{"compound": "rhombohedral Pd2NiIn4", "space_group": "R-3m", "system": "on the lattice of Pd2NiSn4", "method": "DFT-HSE06", "calculated band gap [eV]": 0.00}
{"compound": "cubic boron arsenide", "space_group": "F-43m", "system": "+2% biaxial strain in the (110) plane", "method": "DFT-HSE06", "calculated band gap [eV]": 1.71, "expt.": "unstrained BAs (F-43m): band gap = 1.8 eV (approximate value)"}